Simulation summary

O2Ru in P42/mnm, tetragonal, He_i defect, lowest-energy site, He coordinated by 6 O and 2 Ru / r2SCAN (remark: run without spin, though r2SCAN would give the crystal moments) / He LVM energy (lowest of 3 modes, fixed host) 33 meV / second-lowest of the three local vibrational mode energies of He (host atoms fixed) 65 meV / highest He vibrational frequency ħω in the rigid-lattice approximation 130 meV